Simulation summary

[HSE] La3SO3 in R-3, neutral sulfur vacancy (V_{S}), 28 atoms per supercell: theoretical widest gap near the Fermi level = 2.778 eV, theoretical gap between filled and empty levels = 0.733 eV
[GGA-PBEsol] Co (0001) surface in R-3m, film thickness 14.7 Å (remark: doubtful): spin polarisation near the Fermi level = -69.96 %
[LDA] AlIn3N3P (010) surface in Cm, film thickness 10.7 Å: theoretical smallest direct gap = 0.501 eV
[HSE] YPt3P in I4mm, (100) surface, 7.9 Å film: theoretical band gap = 0.00 eV
[r2SCAN+SOC] Bi2AgPt (11-20) surface in P-3m1, film thickness 8.9 Å: work function = 4.35 eV
[GGA-PBEsol] Sn3GaLa4 in Pmm2, zinc dopant on a gallium site (Zn_{Ga}), 1 in every 4 substituted: substitution energy = 0.79 eV
[r²SCAN] Ca2Sb2O7 in Fd-3m: lattice constant a = 10.34 Å; vs measured: a = 10.32 Å (pyrochlore)
[GGA-PBEsol] IrRbPoO6 in P312: largest spin moment on one atom = 0.869 μB
[GGA-PBEsol] A15 IrTi3, zirconium dopant on an iridium site (Zr_{Ir}), 1 in every 8 substituted: substitution energy = 3.18 eV
[GGA-PBEsol] CoCrP (010) surface in Pnma, film thickness 3.5 Å: work function = 4.72 eV
[r2SCAN+D3(BJ)] InZr5 in Cmmm: density of states within about 0.2 eV of the Fermi level = 1.108 states/eV per atom
[GGA-PBEsol] Cu3P2O8 in R3, antimony dopant on a phosphorus site (Sb_{P}) (site 2 of 2), 1 in every 4 substituted (remark: not the ground state): net spin moment of the cell = 2 μB, largest spin moment on one atom = 0.488 μB
[WC] CuCoCa2O4 in Cmmm (remark: doubtful: it includes the strain energy of another functional's geometry): formation energy = -1.74 eV per atom
[r²SCAN] AgLa2Si in P2_1/m, neutral lanthanum-on-silver antisite (La_{Ag}), 32 atoms per supercell: density of states within about 0.4 eV of the Fermi level = 0.885 states/eV per atom
[LDA] SnPb3S2Se2 (110) surface in P4/mmm, film thickness 14.9 Å: electron affinity = 3.90 eV
[GGA-PBEsol] AuPdSb2, film with its surfaces parallel to the (10-10) planes, ~15 Å thick, outermost Sb replaced by Bi: work function = 4.11 eV